tetragonal Al10Si2P7 in I-4m2
functional: r²SCAN
total magnetic moment per atom: 0.00 μB/atom

SnBi4Sb4Se in I4
functional: r²SCAN+rVV10
total magnetic moment per atom: 0.00 μB/atom

(SF3)(BF4) in P213
functional: HSE06+D3
total magnetic moment per atom: 0.00 μB/atom

rhombohedral K8LiTe in R3m
functional: r²SCAN
remark: the magnetic order is undecided
total magnetic moment per atom: 0.03 μB/atom

CdAs2 in Pna21
functional: r²SCAN+rVV10
total magnetic moment per atom: 0.00 μB/atom

hexagonal ZrTi3 in P6/mmm
functional: r²SCAN
total magnetic moment per atom: 0.00 μB/atom

tetragonal YRhC in P4_2/mmc
functional: r²SCAN
total magnetic moment per atom: 0.00 μB/atom

monoclinic Ba2LaAuO4(O2) in Pc
functional: r²SCAN
total magnetic moment per atom: 0.00 μB/atom